Calculated properties

Cr(110)/Ga<sub>2</sub>O<sub>3</sub>(0001) (corundum structure); r2SCAN+rVV10 with HSE06 band edges; Schottky barrier height for electrons: 1.25 eV
Nb<sub>2</sub>O<sub>5</sub>(001) (C2/c) contacted by Ag(110) (Fm-3m), lattice match 4; r2SCAN+rVV10 with HSE06 band edges (remark: this method failed a lab check: a barrier's change between two metals on one substrate); Schottky barrier height for electrons: 0.273 eV; Schottky barrier height for holes: 3.83 eV